Task: estimate the PET-OMat-S (machine-learned potential) result for orthorhombic TaPtGe [Pnma, No. 62].
Answer: B$_{0}$ 188 GPa

Task: estimate the GGA-PBEsol result for tetragonal SrPt$_{2}$GaAl [I$\bar{4}$m2, No. 119].
Answer: B$_{0}$ 103 GPa

Q: What does HSE give for cubic RbKCdTe [F$\bar{4}$3m, No. 216]?
A: The B$_{0}$ is 14 GPa.

Q: What does MACE-MPA-0 (machine-learned potential) give for Ta2VMn3 [P63/mmc]?
A: The B$_{0}$ is 221 GPa.

Q: What does r²SCAN give for tetragonal YAg$_{2}$Ga$_{2}$ [I4/mmm, No. 139]?
A: The B$_{0}$ is 92 GPa.

Q: What does PET-OMat-S (machine-learned potential) give for monoclinic Sr$_{2}$MgSn$_{3}$ [Cm, No. 8]?
A: The B$_{0}$ is 34 GPa.

Task: estimate the PET-OMat-S (machine-learned potential) result for tetragonal W$_{2}$CoPtNi$_{2}$ [P4mm, No. 99].
Answer: B$_{0}$ 234 GPa

Q: What does PET-OMat-S (machine-learned potential) give for trigonal Ru$_{6}$PtNi$_{2}$ [P$\bar{3}$m1, No. 164]?
A: The B$_{0}$ is 252 GPa.

Task: estimate the GGA-PBEsol result for HfZrAg [P4/nmm].
Answer: B$_{0}$ 118 GPa

Task: estimate the GGA-PBEsol result for tetragonal Mn$_{2}$CoZnC [P4/mmm, No. 123].
Answer: B$_{0}$ 203 GPa

Task: estimate the PET-OMat-S (machine-learned potential) result for monoclinic K$_{2}$Al$_{2}$S$_{3}$Te [C2, No. 5].
Answer: B$_{0}$ 28 GPa

Task: estimate the GGA-PBEsol result for tetragonal BeHgPbSe$_{4}$ [I$\bar{4}$, No. 82].
Answer: B$_{0}$ 35 GPa

Task: estimate the vdW-DF2 result for Mg2SSe [I-42d].
Answer: B$_{0}$ 48 GPa

Q: What does PET-OMAD-S (machine-learned potential) give for monoclinic CdHgZn$_{6}$Te$_{8}$ [Cm, No. 8]?
A: The B$_{0}$ is 46 GPa.

Q: What does PET-OMat-S (machine-learned potential) give for rhombohedral AgNi$_{2}$Sn$_{4}$ [R$\bar{3}$m, No. 166]?
A: The B$_{0}$ is 74 GPa.

Task: estimate the MACE-MPA-0 (machine-learned potential) result for Mg4La4BiSb3O2 [Amm2].
Answer: B$_{0}$ 58 GPa